First-principles data

Compound & Symmetry & System & Method & Remark & Result \\
\hline
trigonal SiSb$_4$Te$_7$ & #164 & point defect In$_{Si}$, site fraction 1/4 & optPBE-vdW & - & computed energy gap between occupied and unoccupied states 0.000 eV \\
CaGeO3 wollastonite & P-1 & Pt substituting for Ge (site 2 of 3), 1 in 6 & r2SCAN0 & - & computed energy gap between occupied and unoccupied states 2.973 eV; net magnetic moment of the simulation cell (spin only) 2 Bohr magnetons; largest local spin magnetic moment μ$_{spin}$ 0.734 Bohr magnetons \\
TaFe2Al & P4/mmm & neutral Ta-on-Al antisite, 32-atom cell & LDA & - & computed energy gap between occupied and unoccupied states 0.000 eV \\
SrBi2O4 & C2/m & Pd substituting for Bi (site 2 of 2), 25% Pd & LDA & doubtful: the moment doesn't fit the electron count, so bands are partly filled on this k-mesh & computed energy gap between occupied and unoccupied states 0.000 eV \\
trigonal Zn$_2$HgS$_2$Se & #156 & point defect Tl$_{Hg}$, site fraction 1/4 & AM05 & doubtful: the moment doesn't fit the electron count, so bands are partly filled on this k-mesh & computed energy gap between occupied and unoccupied states 0.000 eV \\
zinc-blende GaSb & F-43m & Ni substituting for Ga, 1 in 16 & PBEsol & doubtful: the moment doesn't fit the electron count, so bands are partly filled on this k-mesh & computed energy gap between occupied and unoccupied states 0.000 eV \\
wolframite TaInO$_4$ & - & point defect Pt$_{In}$, 25% Pt substitution & BEEF-vdW & - & computed energy gap between occupied and unoccupied states 0.108 eV \\
tetragonal Cu$_2$BeSiTe$_4$ & #121 & point defect Sb$_{Te}$, site fraction 1/16 & r2SCAN+D4 & - & computed energy gap between occupied and unoccupied states 0.000 eV \\